First-principles data

compound	space group	system	method	remark	result
MoWS4	Pmma, #51	(100) surface plane, against: TiO2	band alignment (HSE06, as a correction to r2SCAN+rVV10)	-	HSE06 conduction band offset at the most stable surface relative to rutile TiO2 0.74 eV; HSE06 hole injection barrier from rutile TiO2 -2.71 eV; limiting carrier injection barrier from rutile TiO2 (HSE06) -2.71 eV
rhombohedral cesium germanium bromide	R3m, #160	(11-20) surface plane, against: TiO2	band alignment (HSE06, as a correction to r2SCAN+rVV10)	about 0.3 eV more on a face of like energy	HSE06 conduction band offset at the most stable surface relative to rutile TiO2 1.28 eV
Nb2SeS5	P-1	(001) surface, against: TiO2	band alignment (HSE06, as a correction to r2SCAN+rVV10)	-	HSE06 conduction band offset at the most stable surface relative to rutile TiO2 0.65 eV; HSE06 hole injection barrier from rutile TiO2 -2.97 eV; limiting carrier injection barrier from rutile TiO2 (HSE06) -2.97 eV
InAlGe2Se2	R3m	(0001) surface, against: TiO2	band alignment (HSE06, as a correction to r2SCAN+rVV10)	from the mean of two unlike faces	HSE06 conduction band offset at the most stable surface relative to rutile TiO2 0.94 eV; HSE06 hole injection barrier from rutile TiO2 -3.03 eV; limiting carrier injection barrier from rutile TiO2 (HSE06) -3.03 eV
InCsBr3	P21/c, #14	(010) surface plane, against: TiO2	band alignment (HSE06, as a correction to r2SCAN+rVV10)	about 0.8 eV more on a face of like energy	HSE06 conduction band offset at the most stable surface relative to rutile TiO2 0.80 eV